DFT results

r2SCAN+U gives La2NiO4 [P42/ncm] a per-atom electron population of the occupied O(2p) states of 4.9 and a normalized first moment of the occupied O 2p projected density of states about the VBM of -2.73 eV.